Simulation summary

Compound; Symmetry; Functional; Remark; Heat of formation [eV/atom]
PbHfSr2O6; C2/m; PBE; doubtful: it includes the strain energy of another functional's geometry; -2.50